Calculated properties

CdZn5SeTe5 (space group P3m1, trigonal), neutral interstitial Cu atom (Cu_i), 36-site supercell, all Δμ = 0 relative to the elemental phases | r2SCAN meta-GGA | defect formation enthalpy ΔHf: 2.49 eV
SrAg4Ge2 (space group P2/m), neutral Ge vacancy, 28-atom cell, from the pure elements | HSE06 hybrid DFT (remark: doubtful: it includes the strain energy of another functional's geometry) | defect formation enthalpy ΔHf: 0.84 eV
Mg4Ta3MnN8 (space group R-3m), neutral Mn-on-Ta antisite, 32-atom cell, from the pure elements | DFT (PBEsol) | defect formation enthalpy ΔHf: 2.03 eV
Hf3ZrNb2N6 (space group P-6m2), neutral Nb-on-Hf antisite (site 2 of 2), 48-atom cell, from the pure elements | HSE06 hybrid DFT (remark: doubtful: it includes the strain energy of another functional's geometry) | defect formation enthalpy ΔHf: 1.24 eV
Ge15Si (space group P1), neutral Ge vacancy (site 8 of 15), 32-atom cell, Ge-rich | optB86b-vdW (remark: doubtful: it includes the strain energy of another functional's geometry) | defect formation enthalpy ΔHf: 1.76 eV
CaAu7 (space group Fm-3m, cubic), neutral Au monovacancy (VAu) (next to 12 Au), 32-atom supercell, Au-rich conditions | PBEsol+SOC (remark: doubtful: it includes the strain energy of another functional's geometry) | defect formation enthalpy ΔHf: 1.01 eV
BaOsTeO6 (space group P312), neutral Ba interstitial, 27-atom cell, from the pure elements | DFT (PBEsol) | defect formation enthalpy ΔHf: -1.93 eV
HfPd4In3 (space group I4/mmm, tetragonal), neutral Pd-on-Hf antisite defect (PdHf), 32-site supercell, all Δμ = 0 relative to the elemental phases | r²SCAN+SOC (remark: doubtful: it includes the strain energy of another functional's geometry) | defect formation enthalpy ΔHf: 1.02 eV
Zr3Ti3CoSe2 (space group P31m), neutral Co-on-Zr antisite, 27-atom cell, from the pure elements | r2SCAN meta-GGA | defect formation enthalpy ΔHf: 2.45 eV
Ir3InAl2 (space group P4/mmm, tetragonal), neutral Ir monovacancy (VIr) (8-fold site), 24-site supercell, all Δμ = 0 relative to the elemental phases | r²SCAN+SOC | defect formation enthalpy ΔHf: 1.83 eV
PdNiCuIn2 (space group P3m1, trigonal), neutral Cu-on-Pd antisite defect (CuPd) (next to 3 Cu, 5 In and 3 Ni), 30-site supercell, all Δμ = 0 relative to the elemental phases | PET-OMat-S (machine-learned potential) | defect formation enthalpy ΔHf: 0.73 eV
ZrTa2C3 (space group Immm, orthorhombic), neutral C monovacancy (VC) (site 2 of 2), 30-site supercell, all Δμ = 0 relative to the elemental phases | r2SCAN meta-GGA | defect formation enthalpy ΔHf: 1.01 eV
LaLuAl2O6 (space group Imm2, orthorhombic), neutral Lu monovacancy (VLu), 40-site supercell, all Δμ = 0 relative to the elemental phases | r2SCAN meta-GGA | defect formation enthalpy ΔHf: 12.76 eV
Mg2Ga2S5 (space group P-3m1, trigonal), neutral S-on-Ga antisite defect (SGa), 36-site supercell, all Δμ = 0 relative to the elemental phases | MACE-MPA-0+D3(BJ) (machine-learned potential) | defect formation enthalpy ΔHf: 3.18 eV
Ba3MgTaNbO9 (space group P3m1, trigonal), neutral Ba monovacancy (VBa) (site 1 of 3), 30-site supercell, all Δμ = 0 relative to the elemental phases | PET-OMat-S (machine-learned potential) | defect formation enthalpy ΔHf: 8.25 eV
Pb3SnSe2Te2 (space group R3m, rhombohedral), neutral Te monovacancy (VTe) (next to 6 Pb), 32-site supercell, all Δμ = 0 relative to the elemental phases | DFT-LDA | defect formation enthalpy ΔHf: 2.09 eV
TiW (space group R3), neutral H interstitial, 32-atom cell, W-rich | DFT (PBEsol) | defect formation enthalpy ΔHf: -0.78 eV
BaPt2As2 (space group I4/mmm), neutral Pt vacancy, 25-atom cell, from the pure elements | r²SCAN+SOC (remark: doubtful: it includes the strain energy of another functional's geometry) | defect formation enthalpy ΔHf: 1.10 eV
Ga5P3As2 (space group Imm2, orthorhombic), neutral P monovacancy (VP) (site 2 of 2), 50-site supercell, all Δμ = 0 relative to the elemental phases | r2SCAN meta-GGA | defect formation enthalpy ΔHf: 3.87 eV
Mg6Ga5Al (space group Immm), neutral Ga vacancy (site 1 of 3), 36-atom cell, from the pure elements | MACE-MPA-0 (machine-learned potential) | defect formation enthalpy ΔHf: 0.59 eV
CaIrCoSi2 (space group I-4m2), neutral O interstitial, 25-atom cell, from the pure elements | TM (remark: doubtful: it includes the strain energy of another functional's geometry) | defect formation enthalpy ΔHf: -1.80 eV
TlCdCrCl6 (space group P312, trigonal), neutral Cl self-interstitial (Cl_i), 27-site supercell, all Δμ = 0 relative to the elemental phases | r²SCAN+rVV10 (remark: doubtful: it includes the strain energy of another functional's geometry) | defect formation enthalpy ΔHf: 0.80 eV
Sc4AsSb2Bi (space group P2/m, monoclinic), neutral Bi-on-As antisite defect (BiAs), 32-site supercell, all Δμ = 0 relative to the elemental phases | r2SCAN meta-GGA | defect formation enthalpy ΔHf: 1.33 eV
Ag8SeTe3 (space group P1, triclinic), neutral Ag monovacancy (VAg) (next to 3 Ag and 3 Te), 24-site supercell, all Δμ = 0 relative to the elemental phases | r²SCAN+D3(BJ)+SOC (remark: doubtful: it includes the strain energy of another functional's geometry) | defect formation enthalpy ΔHf: 0.57 eV
Y2PdGa (space group P21/m, monoclinic), neutral Y monovacancy (VY) (next to 4 Ga and 3 Pd), 32-site supercell, all Δμ = 0 relative to the elemental phases | DFT (PBEsol) | defect formation enthalpy ΔHf: 2.83 eV
HfSn3S6Se2 (space group P3m1, trigonal), neutral S-on-Sn antisite defect (SSn) (site 3 of 3), 36-site supercell, all Δμ = 0 relative to the elemental phases | HSE06+D3(BJ) (remark: doubtful: it includes the strain energy of another functional's geometry) | defect formation enthalpy ΔHf: 3.85 eV
ScCuSnS3 (space group P21/m, monoclinic), neutral Sn self-interstitial (Sn_i), 36-site supercell, all Δμ = 0 relative to the elemental phases | DFT (PBEsol) (remark: doubtful: the cell, or its vacuum, may be too small for this result) | defect formation enthalpy ΔHf: 2.48 eV
Sc4As3S (space group Cmmm, orthorhombic), neutral S monovacancy (VS), 32-site supercell, all Δμ = 0 relative to the elemental phases | DFT (PBEsol) | defect formation enthalpy ΔHf: 4.47 eV
RuRhAl2 (space group Fm-3m, cubic), neutral Rh monovacancy (VRh), 32-site supercell, all Δμ = 0 relative to the elemental phases | HSE06 hybrid DFT (remark: doubtful: it includes the strain energy of another functional's geometry) | defect formation enthalpy ΔHf: 3.75 eV
Nb2CN (space group P-6m2, hexagonal), neutral N monovacancy (VN) (site 1 of 2), 48-site supercell, all Δμ = 0 relative to the elemental phases | r²SCAN+SOC (remark: doubtful: it includes the strain energy of another functional's geometry) | defect formation enthalpy ΔHf: 3.93 eV
In3Ga3Se5Te (space group P3m1, trigonal), neutral In-on-Ga antisite defect (InGa) (site 2 of 3), 48-site supercell, all Δμ = 0 relative to the elemental phases | DFT-LDA (remark: doubtful: it includes the strain energy of another functional's geometry) | defect formation enthalpy ΔHf: 0.00 eV
La2YSb2 (space group P4/mbm, tetragonal), neutral interstitial C atom (C_i), 30-site supercell, all Δμ = 0 relative to the elemental phases | optB88-vdW (remark: doubtful: it includes the strain energy of another functional's geometry) | defect formation enthalpy ΔHf: -0.76 eV